{"formula": "Na2 Pt1 Se2", "sg": "Cmc21", "xc": "DFT (PBEsol)", "unit cell dimension a [angstrom]": 3.701, "lattice parameter b [angstrom]": 10.71, "unit-cell parameter c [angstrom]": 11.24, "density [g/cm³]": 5.947, "mean NN distance [angstrom]": 2.659, "Pt–neighbour distance averaged over the 4 closest atoms [angstrom]": 2.467}